Computed values

Compound	Symmetry	Case	Functional	Remark	Result
monoclinic HfO2	-	In_{Hf}–Al_{Hf} complex, charge -1, spin 1/2, about C1 symmetry, nucleus: O with 1 Al at 1.87 Å and 1 Hf at 2.13 Å, with the most spin	HSE06	this charge is never the stable one	isotropic ¹⁷O hyperfine coupling a -53.9 MHz; axial ¹⁷O hyperfine coupling b (A∥ = a + 2b) -94.3 MHz; quadrupole coupling eQVzz/h of ¹⁷O -10.4 MHz; field-gradient asymmetry η 0.59; net spin on the atom (in its Voronoi cell) 0.599 electrons; net s spin on the atom (in its PAW sphere) 0.011 electrons
monoclinic ZrO2	No. 14	Sc_{Zr}–Ge_{Zr} complex, charge 0, spin 1/2, about C1 symmetry, nucleus: O with 1 Ge at 1.86 Å and 1 Zr at 2.17 Å, with the most spin	DD-PBE0 on HSE06 geometries	a lower, rearranged state exists	isotropic ¹⁷O hyperfine coupling a -49.7 MHz; axial ¹⁷O hyperfine coupling b (A∥ = a + 2b) -88.0 MHz; quadrupole coupling eQVzz/h of ¹⁷O 9.10 MHz; net spin on the atom (in its Voronoi cell) 0.555 electrons
theta-Al2O3	C2/m	Si on Al's site next to interstitial H, charge +1, spin 1/2, on the Al site with 4 O at a mean 1.77 Å, about C1 symmetry, nucleus: O with 1 Si at 1.66 Å and 2 Al at 1.81 to 1.91 Å, 2.47 Å from the atom with the most spin	HSE06	this charge is never the stable one	isotropic ¹⁷O hyperfine coupling a -40.3 MHz; axial ¹⁷O hyperfine coupling b (A∥ = a + 2b) -8.52 MHz; quadrupole coupling eQVzz/h of ¹⁷O 4.67 MHz; field-gradient asymmetry η 0.66; net spin on the atom (in its Voronoi cell) 0.051 electrons; net s spin on the atom (in its PAW sphere) 0.005 electrons
monoclinic Ga2O3	-	N_{O}–Li_{Ga} complex, charge 0, spin 1/2, on the O site with 3 Ga at a mean 1.91 Å and the Ga site with 6 O at a mean 2.00 Å, about C1 symmetry, nucleus: O with 3 Ga at 1.83 to 1.94 Å, 2.83 Å from the atom with the most spin	r2SCAN on HSE06 geometries	in a test radical the isotropic part was over 25% off the all-electron value	isotropic ¹⁷O hyperfine coupling a -7.30 MHz; axial ¹⁷O hyperfine coupling b (A∥ = a + 2b) -3.67 MHz
HfZrO4	Pc	N on O's site next to N on O's site, polar orthorhombic phase, Hf and Zr in alternate (001) planes, charge +1, spin 1/2, on the O site with 1 Hf and 2 Zr at a mean 2.11 Å and the O site with 1 Hf and 2 Zr at a mean 2.11 Å, about C1 symmetry, nucleus: O with 2 Hf at 2.13 to 2.25 Å and 2 Zr at 2.13 to 2.26 Å, 3.13 Å from the atom with the most spin	PBEsol on HSE06 geometries	-	isotropic ¹⁷O hyperfine coupling a -4.46 MHz; axial ¹⁷O hyperfine coupling b (A∥ = a + 2b) -1.95 MHz; quadrupole coupling eQVzz/h of ¹⁷O -0.85 MHz; net spin on the atom (in its Voronoi cell) 0.010 electrons
rutile TiO2	No. 136	Pd_{Ti}, charge +2, spin 1, about Cs symmetry, nucleus: O with 1 Pd at 1.94 Å and 2 Ti at 2.14 to 2.18 Å, with the most spin, mean of 2 alike	DD-PBE0 on HSE06 geometries	a lower, rearranged state exists	isotropic ¹⁷O hyperfine coupling a -19.5 MHz; axial ¹⁷O hyperfine coupling b (A∥ = a + 2b) -54.1 MHz; quadrupole coupling eQVzz/h of ¹⁷O -8.34 MHz; net spin on the atom (in its Voronoi cell) 0.718 electrons
cubic Y2O3	Ia-3	Ca on Y's site next to a vacancy of O, charge 0, spin 1/2, on the Y site with 6 O at a mean 2.28 Å, about C1 symmetry, nucleus: O with 4 Y at 2.25 to 2.32 Å, 4.54 Å from the atom with the most spin	r2SCAN on HSE06 geometries	in a test radical the isotropic part was over 25% off the all-electron value	isotropic ¹⁷O hyperfine coupling a -10.6 MHz; axial ¹⁷O hyperfine coupling b (A∥ = a + 2b) -2.71 MHz
B1 MgO	-	Sc_{Mg}–F_{O} complex, charge +1, spin 1/2, about C2v symmetry, nucleus: O with 6 Mg at 2.09 to 2.10 Å, 4.7 Å from the atom with the most spin, mean of 2 alike	PBEsol on HSE06 geometries	-	isotropic ¹⁷O hyperfine coupling a -10.4 MHz; axial ¹⁷O hyperfine coupling b (A∥ = a + 2b) -0.14 MHz; quadrupole coupling eQVzz/h of ¹⁷O 0.09 MHz; net spin on the atom (in its Voronoi cell) 0.002 electrons
HfSiO4	I41/amd	N on O's site next to P on Si's site, charge -1, spin 1/2, about C1 symmetry, nucleus: O with 1 Si at 1.61 Å and 2 Hf at 2.17 to 2.18 Å, 2.17 Å from the atom with the most spin	PBEsol on HSE06 geometries	this charge is never the stable one; not a gapped ground state in this method	isotropic ¹⁷O hyperfine coupling a 5.64 MHz; axial ¹⁷O hyperfine coupling b (A∥ = a + 2b) -0.62 MHz; net spin on the atom (in its Voronoi cell) 0.026 electrons
rutile GeO2	P42/mnm	Mn on Ge's site, charge -1, spin 2, about D2h symmetry, nucleus: O with 2 Ge at 1.81 Å and 1 Mn at 2.04 Å, 2.04 Å from the atom with the most spin, mean of 2 alike	HSE06	-	isotropic ¹⁷O hyperfine coupling a -22.0 MHz; axial ¹⁷O hyperfine coupling b (A∥ = a + 2b) -2.05 MHz; quadrupole coupling eQVzz/h of ¹⁷O 6.70 MHz; field-gradient asymmetry η 0.76; net spin on the atom (in its Voronoi cell) 0.065 electrons; net s spin on the atom (in its PAW sphere) 0.009 electrons
hexagonal La2O3	-	N_{O}–N_{O} complex, charge +3, spin 1/2, on the O site with 4 La at a mean 2.39 Å and the O site with 4 La at a mean 2.39 Å, about Ci symmetry, nucleus: O with 6 La at 2.35 to 2.87 Å, 4.58 Å from the atom with the most spin, mean of 2 alike	DD-PBE0 on HSE06 geometries	-	isotropic ¹⁷O hyperfine coupling a -0.84 MHz; axial ¹⁷O hyperfine coupling b (A∥ = a + 2b) -0.75 MHz; quadrupole coupling eQVzz/h of ¹⁷O 1.30 MHz; net spin on the atom (in its Voronoi cell) 0.003 electrons